{"compound": "Al5Cu3Sr", "space_group": "Cmcm", "method": "DFT (r2SCAN)", "ΔE for the lowest-energy site swap of two unlike atoms [eV]": 0.52}
{"compound": "Cu2CaSr", "space_group": "Pmma", "method": "DFT (r2SCAN)", "theoretical electronic band gap [eV]": 0.00}
{"compound": "CuTmS2", "space_group": "Pnma", "method": "r2SCAN+rVV10", "density [g cm⁻³]": 6.26, "E_compound − E_competing phases [meV atom⁻¹]": -16}
{"compound": "K5Br4Cl", "space_group": "R-3m", "method": "r2SCAN+rVV10", "E_f [eV per atom]": -2.04}